Simulation summary

Formula, Space group, Method, Magnetization M [Bohr magnetons per atom]
V12Al3C8, P63/mcm, DFT-r2SCAN, 0.00
MoOsIrPt, P2/m, DFT (LDA), 0.00